First-principles data

crystal; case; functional; remark; reaction energy (each species adsorbed separately) [eV]
the reaction Ru(dmpd)* + H* → Ru* + Hdmpd* on Ru(10-11); Hdmpd: 2,4-dimethyl-1,3-pentadiene, dmpd: 2,4-dimethylpentadienyl; optB88-vdW//rev-vdW-DF2; this method puts whole depositions too far uphill; 0.43
CH3OH* + O* -> CH3O* + OH* on Mo (110); -; rev-vdW-DF2; not checked against measurements; -0.46